CrBr₃ (space group R3̄) | r2SCAN+U+rVV10 | volume magnetization μ_0M: 0.33 T; vs observed: saturation magnetisation = 0.339 T (low temperature, T to 0 K)
Mn₃RuS₆ (space group R3̄) | r²SCAN | volume magnetization μ_0M: 0.74 T | Fermi-level spin polarization: 100 %
Rb₃Ag₂MnBr₈ (space group P3̄m1) | r2SCAN+U+rVV10 | volume magnetization μ_0M: 0.10 T | Fermi-level spin polarization: 100 %
Ag2CuMnCl6 (space group R3) | r2SCAN+U+rVV10 | volume magnetization μ_0M: 0.21 T | Fermi-level spin polarization: 97 %